1T-PdSe2 [P-3m1], at 1 GPa; r2SCAN+D3(BJ); lattice constant a: 3.739 Å; lattice constant c: 4.809 Å; density: 7.540 g/cm³; mean distance to the nearest neighbour: 2.517 Å; shortest distance from Pd to its first shell of neighbours: 2.517 Å; longest distance from Pd to its first shell of neighbours: 2.517 Å; vs experiment: PdSe2 (distorted pyrite-type orthorhombic, Pbca) at ambient pressure: density 6.77 g/cm³
Cd2Si2PSbAs2 [C2], -1% uniaxial strain along [010]; DFT-HSE06; lattice constant a: 12.47 Å; lattice constant b: 5.902 Å; lattice constant c: 6.005 Å; density: 4.925 g/cm³; mean distance to the nearest neighbour: 2.402 Å; shortest distance from Cd to its first shell of neighbours: 2.559 Å
cesium lead zinc sulfide (Cs₂PbZn₂S₄) [C2/m]; DFT-PBEsol; lattice constant a: 15.75 Å; lattice constant b: 4.048 Å; lattice constant c: 8.035 Å; density: 5.051 g/cm³; mean distance to the nearest neighbour: 2.636 Å; β of the conventional cell: 110.0 °
strontium copper silicide (SrCu₂Si₂) [I4/mmm]; DFT-r2SCAN; lattice constant a: 4.177 Å; lattice constant c: 9.885 Å; density: 5.216 g/cm³; mean distance to the nearest neighbour: 2.583 Å; vs experiment: a = 4.2, c = 10 Å (ThCr2Si2 type)